Simulation summary

## corundum (Al2O3), Si-for-Al substitution paired with a Zr-for-Al substitution, charge -1, spin 1/2, about C1 symmetry, nucleus: O with 1 Si at 1.75 Å and 3 Al at 1.87 to 2.13 Å, 3.58 Å from the atom with the most spin
PBEsol on HSE06 geometries results
remark: this charge is never the stable one
¹⁷O isotropic hyperfine coupling constant: -22.5 MHz
electron–nuclear dipolar coupling constant T for ¹⁷O (A∥ = A_iso + 2T): -0.92 MHz
oxygen-17 quadrupole coupling constant (QCC): 2.65 MHz
Voronoi spin population of the atom: 0.011 electrons

## monoclinic HfO2 [P21/c], S on O's site next to Y on Hf's site, charge 0, spin 1/2, on the O site with 3 Hf at a mean 2.08 Å, about C1 symmetry, nucleus: O with 3 Hf at 2.06 to 2.24 Å and 1 S at 2.35 Å, 2.35 Å from the atom with the most spin
PBEsol on HSE06 geometries results
remark: this charge is never the stable one
¹⁷O isotropic hyperfine coupling constant: -36.1 MHz
electron–nuclear dipolar coupling constant T for ¹⁷O (A∥ = A_iso + 2T): -41.5 MHz
oxygen-17 quadrupole coupling constant (QCC): -2.84 MHz
Voronoi spin population of the atom: 0.260 electrons